Computed values

With PBEsol, we obtain for ordered In$_{0.5}$Al$_{0.5}$P$_{0.5}$As$_{0.5}$ (Pmm2) ([100], [001] shear strain component = +1.5%) a min. optical phonon freq. at Γ (imag. as negative) of 76.27 cm-1. Calculations on ordered Si$_{0.5}$Ge$_{0.25}$Sn$_{0.25}$ (P3m1) (under 1 GPa pressure) with LDA+SOC yield a min. optical phonon freq. at Γ (imag. as negative) of 47.95 cm-1. Calculations on gallium(III) arsenide (GaAs) (P6$_3$/mmc) with rVV10 yield a min. optical phonon freq. at Γ (imag. as negative) of -129.3 cm-1. With MACE-MPA-0 (machine-learned potential), we obtain for BiGaIn$_2$Li$_4$ (R$\bar{3}$m) a min. optical phonon freq. at Γ (imag. as negative) of 42.93 cm-1. With PBE, we obtain for delta-titanium mononitride ((001)-plane biaxial strain: +1.5%) a min. optical phonon freq. at Γ (imag. as negative) of 460.8 cm-1. With LDA, we obtain for Al$_2$CuAg (P$\bar{6}$m2) a min. optical phonon freq. at Γ (imag. as negative) of 76.62 cm-1. Calculations on Nb$_2$CdSe$_6$ (P4$_2$/mnm) with SevenNet-0 (machine-learned potential) yield a min. optical phonon freq. at Γ (imag. as negative) of -66.67 cm-1. With LDA, we obtain for wurtzite ZnO (P63mc) (+3% shear strain between [11-20] and [0001]) a min. optical phonon freq. at Γ (imag. as negative) of 94.29 cm-1. Calculations on CdK$_2$F$_2$Br$_2$ (P4/mmm) with LDA yield a min. optical phonon freq. at Γ (imag. as negative) of 47.33 cm-1. With PBE+D3(BJ), we obtain for sodium tetrachloroindate (NaInCl$_4$) (P3m1) a min. optical phonon freq. at Γ (imag. as negative) of 49.02 cm-1. With SevenNet-0 (machine-learned potential), we obtain for SnTi$_2$Ba$_3$O$_9$ (Cmmm) a min. optical phonon freq. at Γ (imag. as negative) of -276.8 cm-1. With PBEsol, we obtain for VTaCN (P3m1) a min. optical phonon freq. at Γ (imag. as negative) of 194.1 cm-1. Calculations on niobia (Nb$_2$O$_5$) (Pbam) ([010] axis strained uniaxially by -0.5%) with r2SCAN yield a min. optical phonon freq. at Γ (imag. as negative) of 42.87 cm-1, a mean electronic dielectric constant ε$_∞$ of 4.072 and a directionally averaged long-wavelength refractive index of 2.018. When unstrained Nb2O5 (B, C2/c) is measured, the refractive index is 2.64 (at 632.8 nm). Calculations on Nb$_2$SC (Imm2) with SevenNet-0 (machine-learned potential) yield a min. optical phonon freq. at Γ (imag. as negative) of 86.34 cm-1. With PET-OMAD-S (machine-learned potential), we obtain for rhombohedral elemental bismuth a min. optical phonon freq. at Γ (imag. as negative) of 64.24 cm-1. With rigid-ion Morse (force field), we obtain for Cu2ZnSnO4 (P-3m1) a min. optical phonon freq. at Γ (imag. as negative) of -182.4 cm-1. Calculations on FeVP (F$\bar{4}$3m) with r2SCAN yield a min. optical phonon freq. at Γ (imag. as negative) of 306.3 cm-1. Calculations on ordered ZnSe$_{0.25}$Te$_{0.75}$ (I$\bar{4}$2m) with Stillinger-Weber (force field) yield a min. optical phonon freq. at Γ (imag. as negative) of 89.29 cm-1. Calculations on fluorite titania (Fm$\bar{3}$m) with rigid-ion Morse (force field) yield a min. optical phonon freq. at Γ (imag. as negative) of 114.0 cm-1. Calculations on magnesium tin nitride (MgSnN$_2$) (P3m1) (under 4 GPa pressure) with PBEsol yield a min. optical phonon freq. at Γ (imag. as negative) of 121.9 cm-1. With PET-OMat-S (machine-learned potential), we obtain for InGa4AlN6 (Cm) a min. optical phonon freq. at Γ (imag. as negative) of 104.1 cm-1. With PET-OMat-S (machine-learned potential), we obtain for ZrTaW2Mo4 (R-3m) a min. optical phonon freq. at Γ (imag. as negative) of 121.3 cm-1. With PET-OMat-S (machine-learned potential), we obtain for WRbO$_3$ (Pm$\bar{3}$m) a min. optical phonon freq. at Γ (imag. as negative) of 149.9 cm-1. Calculations on ZnHgSiTe$_4$ (I$\bar{4}$) with PBE yield a min. optical phonon freq. at Γ (imag. as negative) of 38.53 cm-1. With PBEsol, we obtain for K2GeF6 (P-3m1) (+1% uniaxial strain along [0001]) a min. optical phonon freq. at Γ (imag. as negative) of 74.72 cm-1, a mean electronic dielectric constant ε$_∞$ of 2.096, a directionally averaged long-wavelength refractive index of 1.448 and a refractive index difference n$_e$ − n$_o$ of -0.014. When unstrained K2GeF6 (P-3m1) is measured, the refractive index is 1.383 (single crystal, at 589 nm, in the basal plane). With PBEsol, we obtain for fluorite-type cobalt disilicide ((001)-plane biaxial strain: +1.6%) a min. optical phonon freq. at Γ (imag. as negative) of 319.6 cm-1. Calculations on wurtzite GaN (P63mc) (+1.5% biaxial strain in the (11-20) plane) with PBEsol yield a min. optical phonon freq. at Γ (imag. as negative) of 151.7 cm-1. Calculations on 4H-germanium ((0001)-plane biaxial strain: +1%) with PW91 yield a min. optical phonon freq. at Γ (imag. as negative) of 46.37 cm-1. Calculations on ordered Ge$_{0.5}$Si$_{0.5}$O$_2$ (Cmmm) ((100)-plane biaxial strain: +1%) with PBE yield a min. optical phonon freq. at Γ (imag. as negative) of 188.8 cm-1 and a mean electronic dielectric constant ε$_∞$ of 4.020. With PET-MAD-S 1.6 (machine-learned potential), we obtain for Ga$_6$BSb$_7$ (R3m) a min. optical phonon freq. at Γ (imag. as negative) of 28.69 cm-1. With PET-MAD-S 1.6+D3(BJ) (machine-learned potential), we obtain for TaSbO5 (I4mm) a min. optical phonon freq. at Γ (imag. as negative) of -159.9 cm-1. With LDA, we obtain for hcp metallic rhodium (P6$_3$/mmc) a min. optical phonon freq. at Γ (imag. as negative) of 159.3 cm-1.